First-principles data

Bi2 Rh1 (I4/mmm), (001) surface, slab: large by BEEF-vdW, on RPBE's structures => ΔE_OH* (BEEF-vdW) 0.66 eV, ΔE_OOH* (BEEF-vdW) 3.73 eV, BEEF-vdW adsorption energy difference (OH minus OOH) -3.07 eV